Simulation summary

## TiSiC2 in P63mc
PET-OMat-S (machine-learned potential) results
remark: without LO-TO splitting
highest-frequency Γ mode without LO–TO splitting: 765 cm-1